DFT results

Within r²SCAN+rVV10, a L10 MnPt(110)/hexagonal ZnS(101̄0) [4H polytype] stack (remark: this method failed a lab check: work of separation) is found to have a work of separation (WoS) of 1.52 J/m2.
Within r²SCAN+rVV10, an olivine-type Ca₂GeO₄(100)/cubic Rb₂SnCl₆(110) stack is found to have a work of separation (WoS) of 0.525 J/m2, a shortest interatomic distance across the interface of 2.90 Å and an interfacial dipole energy of -1.25 eV.
Ru(0001) on SrO(001) (rock salt structure) was studied in r²SCAN+rVV10 (remark: this method failed a lab check: a work of adhesion's change between two substrates), where its interfacial cleavage energy equals 0.940 J/m2, its adhesion work (no more than twice the surface energy of the metal) equals 0.944 J/m2 and its contact angle equals 135 degrees.
Pm-3m FeRh(110) on F-43m NbFeSb(110) was studied in r²SCAN+rVV10 (remark: this method failed a lab check: work of separation), where its work of separation (WoS) equals 3.96 J/m2.
Within r²SCAN+rVV10, P42/mnm SnO2(100) on P42/mnm MgSb2O6(100) is found to have a work of separation (WoS) of 3.22 J/m2, a shortest interatomic distance across the interface of 2.00 Å and an interfacial dipole energy of -0.00360 eV.
P213 FeSi(100) on P-3m1 Hf2N2S(0001) was studied in r²SCAN+rVV10, where its work of separation (WoS) equals 2.48 J/m2, its shortest interatomic distance across the interface equals 1.84 Å and its interfacial dipole energy equals -0.290 eV.
Within r²SCAN+rVV10, Fm-3m Rh(110) on P-4m2 Ga2AsP(100) [zincblende (110)] (remark: this method failed a lab check: work of separation) is found to have a work of separation (WoS) of 3.53 J/m2.
a L10 MnPt(110)/orthorhombic Ba₂ZnSb₂(011) stack was studied in r²SCAN+rVV10 (remark: this method failed a lab check: work of separation), where its work of separation (WoS) equals 1.84 J/m2.